orthorhombic Al5P2As2Sb [Imm2, #44] | LAK (remark: doubtful: it includes the strain energy of another functional's geometry) | formation energy: -0.5 eV/atom
rhombohedral K2Pb3P [R-3m, #166] | DFT (LDA) | formation energy: -0.2 eV/atom